DFT results

With r2SCAN+rVV10, we obtain for the (110) Cr3TeSe2 surface (Cmcm, #63) a γ_surf of 0.67 J/m2. Calculations on the (210) elpasolite BiNaCs2Br6 surface with r2SCAN meta-GGA (remark: perhaps lowered by a distortion) yield a γ_surf of 0.19 J/m2. Calculations on the (21-30) LiCl surface (P63mc, #186) with r2SCAN meta-GGA yield a γ_surf of 0.27 J/m2. With r2SCAN meta-GGA, we obtain for the (20-21) Hf3GeC2 surface (P63/mmc, #194) a γ_surf of 2.17 J/m2. With r2SCAN meta-GGA, we obtain for the (001) MoC surface (P42mc, #105) a γ_surf of 3.31 J/m2. With r2SCAN meta-GGA, we obtain for the (100) surface of FeGa2Ge (P42nm) (no spin) a γ_surf of 1.24 J/m2. Calculations on the (10-11) PdFe4Re3 surface (P-6m2, #187) with r2SCAN meta-GGA yield a γ_surf of 2.62 J/m2. With r2SCAN meta-GGA, we obtain for the (111) perovskite NbCaO3 surface a γ_surf of 1.50 J/m2. With r2SCAN meta-GGA, we obtain for the (411) surface of W4Si3 (I-43d) a γ_surf of 2.21 J/m2. Calculations on the (210) NiNbSi surface (Pnma, #62) (spin-restricted) with r2SCAN meta-GGA yield a γ_surf of 2.35 J/m2. Calculations on the (101) ZnPd2Ni surface (P4/mmm, #123) with r2SCAN meta-GGA yield a γ_surf of 1.76 J/m2. With r2SCAN meta-GGA, we obtain for the (01-18) Be4ScC2N surface (R3m, #160) (remark: may be polar) a γ_surf of 1.43 J/m2. With r2SCAN meta-GGA, we obtain for the (331) Cu6GeWS8 surface (F-43m, #216) (remark: may be polar) a γ_surf of 0.45 J/m2. Calculations on the (010) Rh3Zr2Si4 surface (Cmce, #64) with r2SCAN meta-GGA yield a γ_surf of 2.02 J/m2. Calculations on the (221) CuLaO3 surface (Pm-3m, #221) with r2SCAN meta-GGA yield a γ_surf of 1.46 J/m2. Calculations on the (110) CdHgSe2 surface (I-42d, #122) with r2SCAN+rVV10 yield a γ_surf of 0.37 J/m2. Calculations on the (110) Fe8CaAs24 surface (Pm-3, #200) with r2SCAN meta-GGA yield a γ_surf of 0.93 J/m2. Calculations on the (110) enargite-type Cu3PSe4 surface with r2SCAN meta-GGA yield a γ_surf of 0.20 J/m2. Calculations on the (110) MoFeF6 surface (P4122, #91) with r2SCAN+U yield a γ_surf of 0.41 J/m2. Calculations on the (130) Al4Be15O21 surface (Cm, #8) with r2SCAN meta-GGA (remark: may be polar) yield a γ_surf of 1.71 J/m2. With r2SCAN+D4, we obtain for the (20-1) TeO2 surface (P21/c, #14) a γ_surf of 0.28 J/m2. Calculations on the (301) Mn2VC surface (Pnma, #62) with r2SCAN meta-GGA yield a γ_surf of 2.64 J/m2. Calculations on the (101) surface of Na5BO4 (I222) with r2SCAN meta-GGA yield a γ_surf of 0.57 J/m2. Calculations on the (4-3-11) surface of S (R-3) with r2SCAN+D4 yield a γ_surf of 0.16 J/m2. With r2SCAN+rVV10, we obtain for the (001) surface of AgSbTe (P21/c) a γ_surf of 0.38 J/m2. Calculations on the (100) NiMn2Sb surface (Pmn21, #31) with r2SCAN meta-GGA yield a γ_surf of 0.85 J/m2. Calculations on the (11-20) AlScZn2SeS4 surface (R3m, #160) with r2SCAN+rVV10 yield a γ_surf of 0.66 J/m2. With r2SCAN meta-GGA, we obtain for the (100) Sn8MgCs6 surface (Pa-3, #205) a γ_surf of 0.18 J/m2. Calculations on the (0001) LiNbO3-type SnMnO3 surface with r2SCAN+U yield a γ_surf of 1.10 J/m2. Calculations on the (10-11) MnNbSi surface (P-62m, #189) with r2SCAN meta-GGA yield a γ_surf of 2.55 J/m2. With r2SCAN meta-GGA, we obtain for the (114) ZnPd5CoS2 surface (I-4m2, #119) a γ_surf of 1.04 J/m2. With r2SCAN meta-GGA, we obtain for the (10-14) Li3GeS2 surface (P-3m1, #164) a γ_surf of 0.53 J/m2.